Computed values

Q: What does r²SCAN give for orthorhombic Zn3Rh2Y (Cmcm)?
A: The ⟨V_Bader⟩(Y) is 15.9 Å³, the ⟨V_Bader⟩(Rh) is 20.4 Å³ and the ⟨V_Bader⟩(Zn) is 14.9 Å³.

Q: What does HSE give for hexagonal Os2NaK3O9 (P6_3/mmc)?
A: The magnitude of the largest Os magnetic moment within atomic spheres is 0.36 μ_B and the magnitude of the largest O magnetic moment within atomic spheres is 0.15 μ_B.